Computed values

CaMgCl4 [C2/m], Se_Cl (next to 1 Ca and 2 Mg), substituted fraction x = 1/24 by PBE+D3(BJ) => net spin moment of the cell 1 μB, largest spin moment on one atom 0.501 μB
W2MoS5Se, S_W[0] (next to 5 S and 1 Se) in a sheet, calculated in a cell of 27 atoms by r2SCAN meta-GGA => height between the outermost atoms 3.374 Å, mean outward shift of the defect site's first shell of neighbours 0.056 Å, largest shift of a host atom 0.129 Å
BaSr2Hg3 [P-3m1] by revPBE => density of states within about 0.4 eV of the Fermi level 0.626 states/eV per atom, Drude plasma energy (mean over directions) 4.323 eV, Drude plasma energy (in the basal plane) 4.287 eV, Drude plasma energy (along c) 4.394 eV, resistivity times mean free path, ρλ (mean over directions) 17.68 10⁻¹⁶ Ω m², resistivity times mean free path, ρλ (in the basal plane) 17.95 10⁻¹⁶ Ω m²
Mg12Co5Ni [C222] by EAM (force field) (remark: doubtful: it relaxed to a cell whose proportions differ from the given one's by over 8%) => bulk modulus 65 GPa
ScAsSeTe2, 2D slab by WC (remark: doubtful) => electron affinity 5.12 eV
Ca2SnO4 [Pbam] by DFT-LDA => formation energy -2.92 eV/atom
RhTaO4 [I41md], (110) surface, 4.7 Å film by revTPSS (remark: doubtful: it includes the strain energy of another functional's geometry) => surface energy 1.13 J/m2
TiSSe [P3m1], sheet, 2 layers by PBE+D3(BJ) => cleavage energy 0.56 J/m2
PbTi3 [P63/mmc], (0001) surface, 4.7 Å film by DFT (PBE) => calculated band gap 0.00 eV
NbWTe4 [P-6m2], Te_Nb[0], 24-atom cell, chemical potentials of the pure elements by PET-OMAD-S (machine-learned potential) (remark: doubtful: it includes the strain energy of another functional's geometry) => formation energy 2.66 eV
HfTiGe2O8 [Immm] by HSEsol => calculated band gap 2.98 eV
Fe3Ni2 [Immm] by MEAM (force field) (remark: doubtful: it relaxed to a cell whose proportions differ from the given one's by over 8%) => bulk modulus 173 GPa; vs observed: Fe0.60Ni0.40 (alloy, Fm-3m): bulk modulus 129 GPa (paramagnetic-state modulus)
TaTiSi4(110) surface [F222], 6.2 Å thick layer by DFT (PBE) => work function 4.37 eV
HfSiO4(110) surface [F-43m], 5.8 Å thick layer by HSE06@PBE => calculated smallest direct gap 2.702 eV
CoAgAl2 [P4/mmm] by DFT (PBEsol) => density of states within about 0.4 eV of the Fermi level 0.372 states/eV per atom, spin polarisation near the Fermi level 2.51 %, largest spin moment on one atom 0.543 μB
ordered Sc0.5In0.5N(110) surface [P4/mmm], 11.4 Å thick layer by vdW-DF-cx => electron affinity 3.87 eV